Computed values

When ZnGa2Te4 in P-42m is calculated with r²SCAN+rVV10, the atomic volume is 29.9 Å³ per atom.
We ran r²SCAN+rVV10 on Ac2BiN in P4/nmm and found that its formation energy per atom is -1.41 eV/atom.